KMn₄GaSe₂ (P4/mmm)
functional: HSE06
calculated direct gap Eg^dir: 0.62 eV

Co₂Rh₄Be₃Al₂ (I4/mmm), double counting: fixed, bands: pbesol, kelvin: 600
functional: PBEsol+DMFT at 600 K with a fixed double counting
spectral weight on magnetic ions normalised to the total at the poorer edge of the DMFT energy gap, assigned 0 if there is no gap or a broad band sets it: 0.00 %

Y₂ZnNiSe₅ (Cm)
functional: r2SCAN+rVV10
remark: the magnetic order is undecided
magnetic moment: 0.1 μB/atom

Sc₃ZrN (P2/m)
functional: r²SCAN
ρ: 4.18 g/cm3
formation energy ΔEcp relative to the most competing phases: 34 meV atom⁻¹
cohesive energy Ec: 5.36 eV/atom
density of states at the Fermi level: 0.66 per eV per atom

Y₄O₅ (I2₁2₁2₁)
functional: r2SCAN+rVV10
ρ: 4.85 g/cm3
formation energy ΔEcp relative to the most competing phases: 56 meV atom⁻¹
cohesive energy Ec: 7.09 eV/atom

YCuO₃ (R-3c)
functional: r2SCAN+U
maximum local moment m_max: 0.84 μ_B
volume magnetization μ0M: 0.00 T
energy advantage of parallel spin alignment over the best alternative arrangement: -240 meV per magnetic atom

PmP₂O₆Br (P4₃2₁2)
functional: r2SCAN+rVV10
ρ: 3.61 g/cm3
formation energy ΔEcp relative to the most competing phases: 24 meV atom⁻¹

LiMgCo₃Sn₃ (C2/m)
functional: r²SCAN
E_f: 0.0 eV/atom

MnCoSn₄ (P4/mcc)
functional: r²SCAN
E_f: 0.1 eV/atom

K₁₀MgSc₈GeS₂₀ (P2)
functional: HSE06
calculated band gap: 1.8 eV

BaAlRhO4 (Pc)
functional: r²SCAN
cell volume per atom: 14 Å³ per atom

Fe₂Zn₂C (P-3m1), double counting: fixed, bands: r2scan, kelvin: 600
functional: r2SCAN+DMFT at 600 K with a fixed double counting, paramagnetic
band gap of the paramagnetic state from DMFT: 0.0 eV
largest screened local moment along one axis from paramagnetic DMFT: 0.88 μ_B
highest DMFT-calculated instantaneous local moment along the quantization axis: 1.88 μ_B